compound & symmetry & system & functional & remark & result \\
\hline
ZrVNb$_{6}$ & Amm2, orthorhombic & - & HSE06 & - & density of states within about 0.4 eV of the Fermi level 1.217 states/eV per atom \\
FeB & Cmcm, orthorhombic & beryllium at the iron position, substituted fraction x = 1/12 & r²SCAN+rVV10 & - & density of states within about 0.4 eV of the Fermi level 0.456 states/eV per atom; spin polarisation near the Fermi level -42.79 %; net spin moment of the cell 19.72 μB; largest spin moment on one atom 2.014 μB \\
ordered Zr$_{0.75}$Ti$_{0.25}$N & I4/mmm, tetragonal & hafnium at the zirconium position (site 1 of 2), 16.7% Hf-doped & PBEsol & - & density of states within about 0.4 eV of the Fermi level 0.372 states/eV per atom \\
Mo$_{4}$Cr$_{3}$WMn$_{4}$Al$_{4}$ & P-43m, cubic & - & LDA & - & density of states within about 0.4 eV of the Fermi level 0.979 states/eV per atom; spin polarisation near the Fermi level -21.72 %; largest spin moment on one atom 0.990 μB; energy of mixing from MoCrMnAl and MoWMnAl in the F-43m structure 8.654 meV/atom \\
Heusler ZrAu$_{2}$In & Fm-3m, cubic & neutral interstitial oxygen, simulation box of 32 atoms & HSE06 & - & density of states within about 0.4 eV of the Fermi level 0.293 states/eV per atom \\
Ca$_{4}$Pd$_{2}$N & I4/mmm, tetragonal & phosphorus at the nitrogen position, substituted fraction x = 1/5 & optB88-vdW & - & density of states within about 0.4 eV of the Fermi level 0.446 states/eV per atom \\
Pd3NiGa4 & R3 & - & r2SCAN & - & density of states within about 0.4 eV of the Fermi level 0.305 states/eV per atom \\
NbWGeSi$_{3}$ & P4mm, tetragonal & neutral interstitial nitrogen, simulation box of 24 atoms & r2SCAN & - & density of states within about 0.4 eV of the Fermi level 0.305 states/eV per atom \\
Zr$_{2}$CN & P3m1, trigonal & neutral carbon vacancy (site 3 of 3), simulation box of 36 atoms & MS-B86bl & - & density of states within about 0.4 eV of the Fermi level 0.266 states/eV per atom \\
EuCdSn & P6$_{3}$mc, hexagonal & magnesium at the tin position, substituted fraction x = 1/12 & PBEsol & doubtful & density of states within about 0.4 eV of the Fermi level 2.557 states/eV per atom \\
CrIrGa$_{2}$ & Fm-3m, cubic & ruthenium at the iridium position, substituted fraction x = 1/8 & r2SCAN & - & density of states within about 0.4 eV of the Fermi level 0.334 states/eV per atom; spin polarisation near the Fermi level 49.13 %; net spin moment of the cell 25.71 μB; largest spin moment on one atom 3.335 μB \\
CrAl$_{12}$ & Im-3, cubic & - & rVV10 & - & density of states within about 0.4 eV of the Fermi level 0.398 states/eV per atom \\
CaNi4AsP2 & P4/mmm & - & LDA & - & density of states within about 0.4 eV of the Fermi level 0.648 states/eV per atom \\
Ti$_{6}$C$_{2}$O & P4$_{2}$/mnm, tetragonal & boron at the carbon position, 25% B-doped & PBEsol & - & density of states within about 0.4 eV of the Fermi level 0.613 states/eV per atom \\
ZnV2O4 & I41/amd & Li substituting for V, 1 in 8 & WC & - & density of states within about 0.4 eV of the Fermi level 0.382 states/eV per atom; spin polarisation near the Fermi level 55.73 %; net spin moment of the cell 3.978 μB; largest spin moment on one atom 1.732 μB \\
Ti16Cu2Ag9 & C2/m & close pair & r2SCAN & - & density of states within about 0.4 eV of the Fermi level 0.773 states/eV per atom; interaction energy of the pair (negative for attraction) 0.009 eV \\
Pt$_{4}$AgPdGe$_{2}$ & Cm, monoclinic & - & MGGAC & - & density of states within about 0.4 eV of the Fermi level 0.327 states/eV per atom \\
Ti$_{5}$Ga$_{11}$ & P4mm, tetragonal & molybdenum at the titanium position (site 1 of 5), 10% Mo-doped & r²SCAN+D3(BJ) & - & density of states within about 0.4 eV of the Fermi level 0.400 states/eV per atom \\
Mg$_{4}$Ag$_{3}$In & P4/mmm, tetragonal & neutral silver vacancy (site 2 of 3), simulation box of 64 atoms & HSE06 & - & density of states within about 0.4 eV of the Fermi level 0.237 states/eV per atom \\
HfNb$_{2}$Se$_{6}$ & - & antimony at the niobium position in a sheet, substituted fraction x = 1/6 & PBEsol & - & density of states within about 0.4 eV of the Fermi level 0.401 states/eV per atom \\
HfTiZnGa & I-4m2, tetragonal & - & WC & - & density of states within about 0.4 eV of the Fermi level 0.782 states/eV per atom \\
MoCuAl4 & I4/mmm & In substituting for Al, 1 in 16 & HSE06 & - & density of states within about 0.4 eV of the Fermi level 0.147 states/eV per atom \\
Ni$_{5}$AgIn$_{9}$ & P31m, trigonal & neutral indium vacancy (next to 1 Ag, 6 In and 5 Ni), simulation box of 30 atoms & WC & - & density of states within about 0.4 eV of the Fermi level 0.370 states/eV per atom \\
A15 V$_{3}$Co & - & rhodium at the cobalt position, substituted fraction x = 1/8 & AM05 & - & density of states within about 0.4 eV of the Fermi level 1.063 states/eV per atom \\